| formula | space group | theory | energy of mixing from HgZn4Se4Te and HgZn4S4Te in the R3m structure [meV/atom] |
|---|---|---|---|
| ordered Hg0.2Zn0.8Se0.4S0.4Te0.2 | #6 | PBEsol | 5.432 |